ωB97X-D3(BJ) predicts that gaseous MoFCl5⁺ (doublet, cation of: pentachlorofluoromolybdenum) has a distance between the molybdenum and fluorine atoms of 1.819 angstrom, a minimum Mo–Cl distance between central atom and ligand of 2.165 angstrom, a maximum centre-to-ligand Mo–Cl distance of 2.411 angstrom, a smallest Cl–Mo–Cl bond angle of 63 deg, a largest Cl–Mo–Cl bond angle of 156 deg and a smallest ∠(Cl–Mo–F) of 83 deg.